Computed values

Crystal, Space group, System, Method, Remark, Result
yttrium hafnium oxide Y2Hf2O7, No. 12, -, PBEsol, -, computed E_g^dir 4.482 eV
Rb2PdAsP, No. 11, +2.4% (001) biaxial strain, PBEsol, -, lowest zone-center optical phonon frequency (negative if imaginary) 36.19 cm⁻¹
HfCu intermetallic, No. 51, at the lattice parameters of HfPd, r2SCAN, -, density of states within about 0.2 eV of the Fermi energy 1.240 states/eV per atom; ⟨v_F⟩ 2.343 10⁵ m/s; intraband plasma frequency ω_p (isotropic average) 3.876 eV; (ρλ)_avg over directions 10.75 10⁻¹⁶ Ω m²
PdAl4Si, R-3m, -, PBEsol, -, volume per atom 17.4 Å³/atom
chromium germanide Cr7Ge, No. 200, +1% (001) biaxial strain, r2SCAN, -, density ρ 7.666 g/cm3; ⟨d_NN⟩ 2.313 Å; minimum first-shell distance around Cr 2.221 Å; distance from Cr to its farthest first-shell neighbor 2.800 Å; lattice strain perpendicular to the (001) planes -0.545 %
Lu4SnC2Bi, No. 187, -, r2SCAN, -, volume per atom 20.7 Å³/atom
PbSiGe6, No. 82, +2% (001) biaxial strain, r2SCAN, -, lowest zone-center optical phonon frequency (negative if imaginary) 64.88 cm⁻¹
potassium silver chloride KAg2Cl3, No. 71, -, LDA, -, CBM effective mass 0.33 m_0
strontium calcium sulfide SrCa3S4, No. 65, -, MACE-MPA-0 (machine-learned potential), -, ΔE_f -2.15 eV/atom
La2Ag2O5, C2/m, -1.5% biaxial strain in the (100) plane, PBEsol, doubtful, energy relative to the unstrained structure 4.659 meV per atom
BaSrGa intermetallic, No. 216, -, r2SCAN, -, density of states within about 0.2 eV of the Fermi energy 1.124 states/eV per atom; ⟨v_F⟩ 2.687 10⁵ m/s; intraband plasma frequency ω_p (isotropic average) 2.490 eV; (ρλ)_avg over directions 25.18 10⁻¹⁶ Ω m²
Pb4Cd2Se5Te, No. 164, -, PET-MAD-S 1.6 (machine-learned potential), -, G_H 20.29 GPa; E_VRH 53.60 GPa; C11 73.62 GPa; C12 37.63 GPa; C13 38.61 GPa; C33 72.59 GPa
Ti6Nb2PdPt3, I4mm, -, TPSS, doubtful: it includes the strain energy of another functional's geometry, excess enthalpy over a mechanical mixture of P4/mmm Ti3NbPd2 and P4/mmm Ti3NbPt2 -6.887 meV per atom
Pd5Ag intermetallic, No. 123, -, PBEsol+DMFT, -, max. long-lived d moment (PM state) 0.164 μ_B; largest instantaneous d-shell magnetic moment 0.744 μ_B; quasiparticle mass enhancement 1.266
IrAl5 intermetallic, No. 47, +0.8% (010) biaxial strain, optB88-vdW, -, density of states within about 0.2 eV of the Fermi energy 0.358 states/eV per atom
zirconium indium boride Zr3InB, No. 221, -, PET-MAD-S 1.6 (machine-learned potential), -, "speed of sound (longitudinal, polycrystalline) 5.588 km s⁻¹; polycrystalline transverse sound velocity 3.133 km s⁻¹; Debye temperature (elastic) 380.3 K"